DFT results

We ran HSE06+D3(BJ) on TaMoCSe₂ (P3m1, no. 156) and found that its DOS near E_F (about ±0.2 eV) is 0.274 states/eV per atom, its isotropic shear modulus μ (Hill approximation) is 68.39 GPa, its isotropic Young's modulus in the Voigt–Reuss–Hill (VRH) scheme is 166.0 GPa, its single-crystal elastic constant C11 is 271.1 GPa, its single-crystal elastic constant C12 is 76.65 GPa and its single-crystal elastic constant C13 is 36.35 GPa.
When Ti4P5 (I4/m) is calculated with r2SCAN, the lowest zone-center optical phonon frequency (negative if imaginary) is 144.9 cm^-1.
We ran r2SCAN on ScInAl2O6 (P-3m1) (at 12 GPa) and found that its lowest zone-center optical phonon frequency (negative if imaginary) is 119.2 cm^-1.
When Cd₃In₃P₃SeS₂ (Cm, no. 8) is calculated with LDA (remark: doubtful: it includes the strain energy of another functional's geometry), the ΔE_mix vs. R3m CdInPS and R3m CdInPSe is -0.169 meV atom⁻¹.
When Zn₂Pt₅Cu (I4/mmm, no. 139) is calculated with PET-OMAD-S (machine-learned potential), the E_form is -0.34 eV/atom.
We ran HSE06 on In4BrCl3 (Cm) and found that its harmonic mean of the directional hole effective masses is 0.448 mₑ, its highest zone-center phonon frequency of the computed cell is 132.7 cm^-1 and its ΔE_mix vs. Cmcm InCl and Cmcm InBr is 3.448 meV atom⁻¹.
When ordered Ga₀.₂₅Al₀.₇₅As₀.₇₅Sb₀.₂₅ (P3m1, no. 156) is calculated with WC (remark: doubtful: the gap is so narrow that the bands may be crossed or inverted), the computed band gap E_g is 0.11 eV.
We ran PBEsol on Mo₂RhAg (Pmmm, no. 47) and found that its E_form is 0.18 eV/atom.
We ran PBEsol on Nb₅V (Cmmm, no. 65) and found that its DOS near E_F (about ±0.2 eV) is 1.573 states/eV per atom, its isotropic shear modulus μ (Hill approximation) is 27.60 GPa, its isotropic Young's modulus in the Voigt–Reuss–Hill (VRH) scheme is 78.80 GPa, its ν_H is 0.428, its isotropic aggregate V_P is 5.072 km s⁻¹ and its v_t (polycrystal) is 1.803 km s⁻¹.
When VPd₂Au (Fmmm, no. 69) is calculated with PBEsol+DMFT, the highest long-lived on-site d-electron moment in the paramagnetic (PM) phase is 1.655 Bohr magnetons, the largest instantaneous d-shell moment m_inst is 2.450 Bohr magnetons and the mass enhancement m*/m is 2.749.
When Li₂ZnSiS₄ (I-42m, no. 121) is calculated with PET-OMAD-S (machine-learned potential) (remark: without LO-TO splitting), the highest optical phonon frequency at Γ is 524 cm^-1.
We ran HISS on AuZn₂Al₆ (P-62m, no. 189) and found that its computed band gap E_g is 0.00 eV.
When K2CaCdSb2 (P-4m2) is calculated with PET-MAD-S 1.6 (machine-learned potential), the bulk modulus B is 22 GPa.
When ordered Al₀.₅In₀.₅SiS₃ (Cm, no. 8) (+2.4% uniaxial strain along [100], other dimensions held) is calculated with MACE-MPA-0+D3(BJ) (machine-learned potential), the lowest zone-center optical phonon frequency (negative if imaginary) is 48.56 cm^-1.
We ran PBEsol on Zr₃SiSe (Cmcm, no. 63) (remark: without LO-TO splitting) and found that its highest optical phonon frequency at Γ is 358 cm^-1.
When IrO2 (P42/mnm) (+1.12% shear strain between [100] and [001]) is calculated with PBEsol, the lowest zone-center optical phonon frequency (negative if imaginary) is 177.1 cm^-1.